First-principles data

Si(100)-(2×1), with one H on each dimer atom, after adding 5.1 HF per nm², one impact of a neutral 25 eV Ar atom, along the surface normal, aiming point 0.1 Å from the uppermost Si atom, trajectory missing H 1.0 Å above the top by 1.17 Å and H 0.5 Å above the top by 1.29 Å, 0 K slab, at the instant of maximum force on the projectile by PBEsol on r2SCAN geometries (remark: not checked against measurements; one trajectory, not a mean) → potential energy referenced to the undisturbed surface and a distant projectile 11.29 eV